Simulation summary

crystal & system & method & result \\
\hline
gaseous BH3(OH2) & - & PBE0-D3(BJ) & dipole moment 4.38 D; HOMO energy -8.16 eV; calculated HOMO-LUMO gap 7.14 eV; zero-point energy 146.0 kJ/mol; standard entropy at 298 K 254 J/(mol K); harmonic wavenumber of the strongest infrared band 2544 cm-1 \\
gaseous Sn(NMe2)(OH)3 & - & PBE0-D3(BJ) & dipole moment 1.06 D; HOMO energy -6.60 eV; calculated HOMO-LUMO gap 5.23 eV; zero-point energy 318.8 kJ/mol; standard entropy at 298 K 452 J/(mol K); harmonic wavenumber of the strongest infrared band 860 cm-1 \\
single gas-phase pair of neutral In and Cs atoms & positive sign corresponds to δ+ on Cs, lowest electronic state obtained & scalar-relativistic r²SCAN & dipole moment (2.4 Å apart) 7.24 D; dipole moment (2.6 Å apart) 7.53 D; dipole moment (2.8 Å apart) 7.97 D; dipole moment (3 Å apart) 8.54 D \\
gaseous SeCl(OMe) & - & PBE0-D3(BJ) & dipole moment 1.85 D; HOMO energy -6.70 eV; calculated HOMO-LUMO gap 4.71 eV; zero-point energy 113.7 kJ/mol; standard entropy at 298 K 333 J/(mol K); harmonic wavenumber of the strongest infrared band 1055 cm-1 \\
gaseous Ru(CO)3(tBu-dad) & tBu-dad: 1,4-di-tert-butyl-1,4-diazabutadiene & PBE0-D3(BJ) & dipole moment 4.01 D; HOMO energy -5.03 eV; calculated HOMO-LUMO gap 3.12 eV; zero-point energy 832.2 kJ/mol; standard entropy at 298 K 620 J/(mol K); harmonic wavenumber of the strongest infrared band 2064 cm-1 \\
gaseous PH2(NEt2) & name: (diethylamino)phosphine & ωB97M-V without VV10//ωB97X-D3(BJ) & dipole moment 1.42 D \\
gaseous InC8H18NO, the monomer of In2(C6H12NO)2(Me)4 (C6H12NO has SMILES CC([O-])=NC(C)(C)C) & from the crystal with space group P-1, hypothetical packing copied from the Al analogue & rev-vdW-DF2 & dipole moment 2.44 D; lowest harmonic wavenumber 26 cm-1 \\
single gas-phase pair of neutral Se and La atoms & positive sign corresponds to δ+ on La, lowest electronic state obtained & scalar-relativistic r²SCAN & dipole moment (0.3 Å apart) -2.96 D; dipole moment (0.35 Å apart) -2.58 D; dipole moment (0.4 Å apart) -1.25 D; dipole moment (0.45 Å apart) -1.20 D; dipole moment (0.5 Å apart) 0.74 D; dipole moment (0.6 Å apart) 0.73 D \\
gaseous Nd(C12H22NO2)3 (C12H22NO2 has SMILES CCC(C=C([O-])C(C)(C)C)=NCCOC) & from the crystal with space group P-1, 2 formula units per primitive cell & rev-vdW-DF2 & dipole moment 2.22 D; mean Nd-O bond length 2.493 Å; mean Nd-N bond length 2.582 Å \\
gaseous YCl2Br & - & PBE0-D3(BJ) & dipole moment 0.06 D; HOMO energy -8.64 eV; calculated HOMO-LUMO gap 5.78 eV; zero-point energy 7.0 kJ/mol; standard entropy at 298 K 359 J/(mol K); harmonic wavenumber of the strongest infrared band 385 cm-1 \\
gaseous Ru(Me-amd)(CH3)(CO)2 & Me-amd: N,N'-dimethylacetamidinate & ωB97X-V & dipole moment 3.94 D \\
single gas-phase pair of neutral Sn and Au atoms & positive sign corresponds to δ+ on Au, lowest electronic state obtained & scalar-relativistic r²SCAN & dipole moment (0.4 Å apart) 0.78 D; dipole moment (0.45 Å apart) -0.53 D; dipole moment (0.5 Å apart) 2.24 D; dipole moment (0.6 Å apart) -1.00 D; dipole moment (0.7 Å apart) -1.67 D; dipole moment (0.8 Å apart) -1.88 D \\
gaseous PtCl2(CO)2 & name: dicarbonyldichloroplatinum & ωB97M-V without VV10//ωB97X-D3(BJ) & dipole moment 5.34 D \\
gaseous Hf(OSiH2OSiH2OH)(CH3O)2Cp & - & ωB97X-D3(BJ) & dipole moment 2.19 D \\
gaseous Mg(thd)2(tmeda) & from the crystal with space group P21/c, 4 formula units per primitive cell, an ordered model of a disordered crystal & rev-vdW-DF2 & dipole moment 2.92 D; mean Mg-O bond length 2.026 Å; mean Mg-N bond length 2.300 Å \\
gaseous SeMe(SiH3) & - & PBE0-D3(BJ) & dipole moment 1.30 D; HOMO energy -6.60 eV; calculated HOMO-LUMO gap 6.18 eV; zero-point energy 164.4 kJ/mol; standard entropy at 298 K 326 J/(mol K); harmonic wavenumber of the strongest infrared band 895 cm-1 \\